DFT results

## cubic CaMgPdAg (space group F$\bar{4}$3m, No. 216)
r²SCAN results
absorption cross section per unit volume of a small sphere in water from 400 to 700 nm: 44 μm²/μm³
absorption cross section per unit volume of a small sphere in water from 700 to 1350 nm: 1.3 μm²/μm³

## orthorhombic Fe$_{3}$Co$_{5}$ (space group Cmmm, No. 65)
r²SCAN results
total magnetic moment per atom: 2.28 μ_B/atom